First-principles data

| Compound | Space group | System | Method | Remark | Maximum zone-center phonon frequency (no LO-TO splitting) [cm⁻¹] |
|---|---|---|---|---|---|
| tetragonal ordered LiCa<sub>0.5</sub>Sr<sub>0.5</sub>H<sub>3</sub> | P4/mmm | - | PET-OMat-S (machine-learned potential) | without LO-TO splitting | 1307 |
| rhombohedral AgLiCl<sub>2</sub> | R-3m | [0001] axis strained uniaxially by +0.5% | PBE+D3 | without LO-TO splitting | 317 |
| stannite Cu2HgGeS4 | I-42m | +2.25% biaxial strain in the (001) plane | SevenNet-0+D3(BJ) (machine-learned potential) | without LO-TO splitting | 345 |
| Al4SbPAs2 | Pm | - | PBE | without LO-TO splitting | 394 |
| WC-type MoN | - | - | PBEsol | without LO-TO splitting | 514 |
| InGaAlP3 | Cm | - | PBEsol | without LO-TO splitting | 424 |
| RuNiCl6 | - | sheet | PBEsol | without LO-TO splitting | 331 |
| VSe<sub>2</sub> | - | atomically thin sheet | r2SCAN | doubtful; without LO-TO splitting | 316 |